compound  case  theory  remark  ¹⁷O quadrupole coupling constant (C_Q) [MHz]
amorphous InGaZnO4 of low density (4.75 g/cm³)  O atom (bonded to 1 In, 1 Ga and 2 Zn; 3.30 Å from the defect) at an O vacancy (charge 0; the missing O was bonded to 1 In, 2 Ga and 1 Zn; nearest metals Ga at 1.6 Å, In at 2.1 Å, Ga at 2.2 Å, Zn at 2.5 Å and Ga at 2.9 Å)  LAK on r²SCAN geometries  such values missed their lab check; a learned potential made the glass  2.15